Simulation summary

Compound & Symmetry & Case & Functional & Remark & Specific surface energy [J/m^2] & experiment \\
\hline
Hf4ZrN5 & Immm & (010) surface, 6.8 Å film & r²SCAN & - & 1.65 & - \\
Al3N2As & Imm2 & (100) face, 9.9 Å film & r²SCAN+SOC & doubtful: it includes the strain energy of another functional's geometry & 0.93 & - \\
InGa4As3Sb2 & Imm2 & (010) face, 8.5 Å film & PBE+D3(BJ) & doubtful: it includes the strain energy of another functional's geometry & 0.67 & - \\
PtPdAuIn & Pmm2 & (110) face, 9.5 Å film & GGA-PBEsol & doubtful: it includes the strain energy of another functional's geometry & 1.18 & - \\
Nb2AsP & Imm2 & (100) surface, 8.5 Å film & PET-OMAD-S (machine-learned potential) & - & 2.51 & - \\
CdSb2 & Pna21 & (100) surface, 17.0 Å film & GGA-PBE & - & 0.19 & - \\
SnS & Pnma & (110) surface, 7.5 Å film & LDA & doubtful: it includes the strain energy of another functional's geometry & 0.46 & - \\
CaMg & Cmmm & (100) surface, 7.8 Å film & MEAM (force field) & - & 0.63 & - \\
hcp Mn & P63/mmc & (0001) surface, 12.0 Å film & GGA-PBEsol & doubtful & 2.97 & - \\
TiTaAl4 & Amm2 & (010) face, 3.9 Å film & GGA-PBE & doubtful: it includes the strain energy of another functional's geometry & 1.78 & - \\
Nb3Te4 & P6_3/m & (0001) face, 7.2 Å film & r²SCAN+rVV10 & doubtful: it includes the strain energy of another functional's geometry & 1.00 & - \\
zinc-blende InBi & - & (110) face, 7.1 Å film & MACE-MPA-0 (machine-learned potential) & - & 0.26 & - \\
NbW & Cmmm & (100) face, 6.4 Å film & GGA-PBEsol & - & 3.78 & - \\
VMoAs2 & P-3m1 & (10-10) face, 8.6 Å film & GGA-PBE & - & 1.32 & - \\
rock-salt HfC & - & (110) face, 9.7 Å film & LDA & - & 4.09 & HfC (phase not stated): mean surface energy 2.13 J/m² (1723 K, multiphase equilibrium) \\
gamma-CuI & F-43m & (110) surface, 6.3 Å film & PET-OMAD-S (machine-learned potential) & - & 0.12 & - \\